Computed values

- cubic Rb2ZrF6 (rubidium zirconium fluoride) (Fm-3m): PET-MAD-S 1.6 (machine-learned potential) G_Hill 4.62 GPa, isotropic Young's modulus in the Voigt–Reuss–Hill (VRH) scheme 12.72 GPa, C11 23.76 GPa, C12 14.03 GPa, C44 4.46 GPa, Hill-averaged Poisson ratio 0.377
- orthorhombic PbSi7C2Ge6 (Imm2): WC density of electronic states g(E) within roughly 0.4 eV on either side of the Fermi level 0.226 states/eV per atom
- tetragonal BeHgZn2Te4 (beryllium mercury zinc telluride) (P-4m2): SevenNet-l3i5 (machine-learned potential) formation enthalpy -0.35 eV per atom
- TaVPt6 (Cmmm), +2.4% biaxial strain in the (001) plane: PET-OMat-S (machine-learned potential) energy difference ΔE with respect to the unstrained lattice 23.57 meV/atom, average of the two in-plane principal stresses (tension taken as positive) 9.947 GPa
- orthorhombic Nb2AuB2 (niobium gold boride) (Cmmm): GGA-PBEsol (remark: without LO-TO splitting) top zone-centre optical mode 905 1/cm
- trigonal RbLiTeI6 (P312): r²SCAN (remark: doubtful) hole effective mass (harmonic mean over directions) 3.060 m0
- rhombohedral Sc2In2Al3N7 (scandium indium aluminum nitride) (R3m): r²SCAN computed lowest direct bandgap 1.987 eV
- Hg2SeTe (R3m), +4.5% biaxial strain in the (11-20) plane: GGA-PBEsol lowest zone-centre optic mode frequency (negative when imaginary) 20.48 1/cm
- CaGeO3 (Pm-3m), on the lattice of CaSiO3: HSE computed lowest direct bandgap 6.066 eV
- orthorhombic MgHg3S2Se2 (Fmm2): GGA-PBEsol formation enthalpy -0.47 eV per atom
- Ti4Se5 (I4/m): HSE density of electronic states g(E) within roughly 0.2 eV on either side of the Fermi level 0.520 states/eV per atom
- hexagonal MoO3 (molybdenum oxide) (P6_3), biaxially strained by +2.4% in the (10-10) plane, cell otherwise fixed: GGA-PBEsol static dielectric constant ε0 15.5 [measured: unstrained MoO3 (phase not stated): static permittivity = 12 (77 K, at 10 kHz)]